Computed values

- amorphous form of InGaZnO4, O atom (neighbours Zn at 2.02 Å (which has 5 O), In at 2.22 Å (6 O), In at 2.24 Å (6 O), In at 2.32 Å (6 O); 2.56 Å from the defect) at interstitial H (charge -1; as H on metal; nearest metals Ga at 1.6 Å, In at 2.5 Å, In at 2.8 Å, In at 3.1 Å and Ga at 3.2 Å): HSE06 on r2SCAN geometries (remark: such values missed their lab check; a learned potential made the glass; usually not the lowest form at this charge) oxygen-17 quadrupolar coupling C_Q -1.72 MHz, EFG asymmetry parameter η 0.77